TaZr3Ti2N6 [P-3m1]
functional: GGA-PBEsol
lowest zone-center optical phonon frequency (negative if imaginary): 89.95 cm-1

monoclinic NbW4Mo [C2/m, #12]
functional: HSE
formation energy from the elements: -0.06 eV atom⁻¹

cubic MgTiIrAl [F-43m, #216], +0.8% biaxial strain in the (001) plane
functional: GGA-PBEsol
atomic volume: 14.9 Å^3/atom

monoclinic ZrWSn2S8 [C2/m, #12]
functional: PET-MAD-S 1.6 (machine-learned potential)
formation energy from the elements: -0.84 eV atom⁻¹

monoclinic MgAg2Al2 [C2/m, #12], at 4.5 GPa
functional: GGA-PBEsol
lowest zone-center optical phonon frequency (negative if imaginary): 69.67 cm-1

GaAl2N3 [Imm2]
functional: GGA-PBEsol
remark: without LO-TO splitting
highest Γ-point phonon frequency: 712 cm-1

tetragonal Na2SrMgBi2 [P-4m2, #115]
functional: mBJ
mh* (harmonic average over directions): 1.668 m₀

Sn3Pt2S8Se2 [P3m1], -0.5% uniaxial strain along [11-20]
functional: r²SCAN+D3(BJ)
unit cell dimension a: 3.642 Å
c: 28.56 Å
theoretical density: 5.893 g/cc
mean NN distance: 2.512 Å
shortest center-to-vertex distance in the Pt coordination polyhedron: 2.407 Å
d_max from Pt to its first coordination shell: 2.486 Å

hexagonal WVS2Se2 [P-6m2, #187]
functional: r²SCAN+D3(BJ)+SOC
highest spin moment of any atom: 1.065 μB
largest absolute orbital contribution to an atom's magnetic moment: 0.006 μB

tetragonal Ca3SnTe4 [I-42m, #121]
functional: GGA-PBEsol
me*: 0.76 m₀

rhombohedral AlB4P3As2 [R3m, #160], at 1.5 GPa
functional: PET-OMAD-S (machine-learned potential)
atomic volume: 13.8 Å^3/atom

orthorhombic CsAuCdSe2 [Cmme, #67]
functional: r²SCAN+D3(BJ)-ATM
remark: doubtful: it includes the strain energy of another functional's geometry
formation energy from the elements: -0.85 eV atom⁻¹